* LuLa$_{5}$O$_{9}$ (P3m1), neutral O vacancy (site 1 of 9), 45-atom cell, from the pure elements: HSE06 (remark: doubtful: it includes the strain energy of another functional's geometry) formation energy 6.63 eV
* V$_{2}$ZnO$_{4}$ (I4$_{1}$/amd), Pb replacing vanadium, 1 in 8: optPBE-vdW (remark: doubtful: the cells may be in different spin or electronic states, so their differences needn't come from the stated change) net spin moment of the cell 3.64 μB
* CuLa$_{4}$Mg (P4/mmm), (110) surface plane, 10.4 Å film: PBEsol work function 3.04 eV
* Al$_{2}$Zr$_{5}$Sb (Fmmm), neutral Zr vacancy (14-fold site), 32-atom cell, from the pure elements: LAK (remark: doubtful: it includes the strain energy of another functional's geometry) formation energy 2.51 eV
* MnIn$_{3}$Mg$_{2}$S$_{8}$ (R-3m): PBEsol+DMFT largest lasting moment of a d shell in the paramagnet 3.983 μB, largest instantaneous moment of a d shell 4.106 μB
* A15 Cr, substitutional Lu impurity (14-fold site), 3.12% Lu: r²SCAN-L density of states within about 0.4 eV of the Fermi level 0.874 states/eV per atom
* AgRb$_{5}$Sb$_{2}$ (R-3m), neutral Rb-on-Ag antisite, 32-atom cell, from the pure elements: MS-PBEl (remark: doubtful: it includes the strain energy of another functional's geometry) formation energy 1.85 eV
* YNiGe (Pnma), La substituting for Y, 1 in 8: AM05 (remark: doubtful: it includes the strain energy of another functional's geometry) substitution energy 0.73 eV
* AgPd$_{2}$Sc$_{4}$, slab model of the (0001) surface, about 15 Å thick (on the ordered crystal's own axes), with Er for the outermost Sc: PBEsol work function 2.38 eV
* BiRuSb (P2$_{1}$/c), (010) surface plane, 10.2 Å film: AM05 work function 4.29 eV
* HfSbTe (C2/m), neutral Te vacancy, 30-atom cell: r²SCAN mean outward shift of the defect site's first shell of neighbours 0.155 Å, largest shift of a host atom 0.165 Å
* CdAg$_{2}$SiSSe$_{3}$ (Cm), (010) surface plane, 12.2 Å film: r²SCAN+D3(BJ)-ATM surface energy 0.52 J/m2
* ScYGe$_{2}$ (Pmc2$_{1}$), (010) surface plane, 5.6 Å film: HSE12 calculated band gap 0.00 eV
* LiMgH3 (R-3), Zn substituting for Li, 1 in 8: HSE06 (remark: doubtful: a hybrid seldom loses a moment, so this one has probably kept a false state from its start) calculated widest gap near the Fermi level 3.716 eV, calculated gap between filled and empty levels 0.000 eV, net spin moment of the cell 0.000 μB, largest spin moment on one atom 0.000 μB
* RuMg$_{3}$ (I4/mmm), (100) surface plane, 10.2 Å film: r²SCAN (remark: doubtful: the cell's symmetry or starting geometry may have kept it from a lower structure) density of states within about 0.2 eV of the Fermi level 0.702 states/eV per atom
* Fr$_{4}$SbAs$_{5}$ (Cm): PBEsol mean electron effective mass 0.39 m_e
* CoTi$_{3}$Zr$_{3}$Se$_{2}$ (P31m): HSE06 density of states within about 0.4 eV of the Fermi level 0.511 states/eV per atom
* Pt$_{3}$Li$_{4}$Si (R32), As replacing Si, 1 in 4: r²SCAN substitution energy 0.90 eV
* RuIr$_{2}$TaSi$_{2}$ (I4mm): HISS energy of mixing from TaRu3Si2 and TaIr3Si2 in the P4/mmm structure -131.9 meV/atom
* Nb8Ir (Fmmm), neutral Ir vacancy, 36-atom cell: PBEsol density of states within about 0.4 eV of the Fermi level 0.980 states/eV per atom
* CrW$_{3}$V$_{4}$ (P4/mmm), neutral vanadium vacancy (14-fold site), 32-atom cell, from the pure elements: MS-PBEl (remark: doubtful: it includes the strain energy of another functional's geometry) formation energy 4.25 eV
* Ca$_{2}$Ba$_{2}$As$_{2}$O (I4/mmm), neutral Ca vacancy, 35-atom cell, from the pure elements: PBEsol formation energy 4.14 eV
* Mo$_{3}$W$_{2}$S$_{9}$Se, neutral S vacancy (site 8 of 9) in a sheet, 30-atom cell, from the pure elements: optB86b-vdW (remark: doubtful: it includes the strain energy of another functional's geometry) formation energy 3.02 eV
* SnInZr$_{2}$ (P4/mmm), Cd replacing In, 1 in 8: LDA density of states within about 0.4 eV of the Fermi level 0.601 states/eV per atom
* AlNbCN (P3m1), (11-20) surface, 9.7 Å film: r²SCAN+SOC density of states within about 0.2 eV of the Fermi level 0.296 states/eV per atom
* AlHg$_{2}$BaGe (C2): r²SCAN density of states within about 0.4 eV of the Fermi level 0.291 states/eV per atom
* CuAgLaGe$_{2}$ (I-4m2), (100) surface plane, 6.4 Å film: HSE06 work function 3.90 eV
* BaNCOI (Pnma), (001) surface plane, 11.8 Å film: HSE06 surface energy 0.27 J/m2
* CuMoTi$_{6}$ (I4/mmm), (100) surface plane, 6.4 Å film: PBEsol work function 4.18 eV
* Cs$_{2}$PoI$_{6}$ (Fm-3m), (111) surface plane, 20.3 Å film: TM surface energy 0.09 J/m2
* SnPtLaLi (F-43m), Au replacing Pt, 1 in 8: r²SCAN+SOC substitution energy 1.04 eV
* ZnCd$_{4}$S$_{4}$Te (R3m): Stillinger-Weber (force field) (remark: without LO-TO splitting) highest zone-center phonon frequency 436 cm-1